Compound & Case & Method & Remark & O-C bond distance [angstrom] & O-Hf bond distance [angstrom] & Height z (z = 0 at the top heavy atom of the adsorbate-free surface) [angstrom] \\
\hline
amorphous SiO2 with 4.1 Si-CH3 per nm² & O atom (in a molecule with no bond to the surface; bonded to C and Hf) of intact adsorbed Hf(MeCp)2Me(OMe), coverage 0.69 per nm² & r²SCAN+rVV10 & one small patch, and a learned potential made the glass & 1.39 & 1.95 & 2.3 \\